Calculated properties

La2Mn3Cu9As7 [P-6] | r2SCAN meta-GGA | log-log slope of magnetic moment versus volume 0.31 | B 101 GPa
Mn$_{2}$NiAl [No. 119] | r2SCAN meta-GGA | log-log slope of magnetic moment versus volume 1.05 | B 112 GPa